Sc-terminated ScSi(010) slab with N substituted at one Sc site 2.6 Å below the surface, lattice parameters c < a < b, N relaxed off-site / rev-vdW-DF2 / z(N) − z(top atoms of clean surface) -3.13 Å / shift of N from its lattice site 2.05 Å / closest nitrogen–silicon contact distance 1.92 Å / closest nitrogen–scandium contact distance 2.12 Å / net Bader charge of N -1.94 e / maximum host-atom displacement Δr_max 0.28 Å
transition-state structure for N diffusing into the Nb(110) slab, 1.6 N/nm², most stable surface site ↔ most stable subsurface site within the top 2.15 Å / rev-vdW-DF2 / z(N) − z(top atoms of clean surface) -0.19 Å / closest nitrogen–niobium contact distance 1.95 Å / net Bader charge of N -1.49 e
atomic N on the Si/Ti-terminated C54-TiSi2(131) surface, axes a < b < c, the most weakly bound atom of an adsorbed layer of 9.5 N atoms/nm² (7 per cell), with the others left on the surface, most stable site / rev-vdW-DF2 (remark: the layer reconstructs the surface, and other reconstructions may be lower) / z(N) − z(top atoms of clean surface) 0.60 Å / closest nitrogen–silicon contact distance 1.68 Å / closest nitrogen–titanium contact distance 2.20 Å / distance from N to its nearest N neighbor in the adlayer 2.64 Å / net Bader charge of N -2.00 e